DFT results

product complex of the gas-phase ligand exchange Ti(N(CH3)2)4 + Al(CH3)2Cl → Ti(N(CH3)2)3Cl + Al(N(CH3)2)(CH3)2, singlet by PW6B95-D3(BJ)//ωB97X-D3(BJ) (remark: not checked against measurements) -> relative enthalpy at 298 K (vs. separated reactants) -162.4 kJ mol⁻¹
intermediate of the vapour-phase ligand exchange WCl6 + Al(N(CH3)2)3 -> W(N(CH3)2)Cl5 + Al(N(CH3)2)2Cl, singlet, with both the old and the new bonds by PBE0-D3(BJ)//ωB97X-D3(BJ) (remark: not checked against measurements) -> relative enthalpy at 298 K (vs. separated reactants) -41.6 kJ mol⁻¹
reactant complex (RC) of the oxidative addition Ru(CH2CHCHCH2)(CO)2(g) + HBr(g) → RuH(CH2CHCHCH2)Br(CO)2(g), singlet by ωB97M-V//ωB97X-D3(BJ) (remark: not checked against measurements) -> relative enthalpy at 298 K (vs. separated reactants) -50.2 kJ mol⁻¹
pre-reaction complex of the gas-phase ligand exchange ZrF4 + SiH(CH3)3 → ZrHF3 + SiF(CH3)3, singlet by PBE0-D3(BJ)//ωB97X-D3(BJ) (remark: not checked against measurements) -> relative enthalpy at 298 K (vs. separated reactants) -29.3 kJ mol⁻¹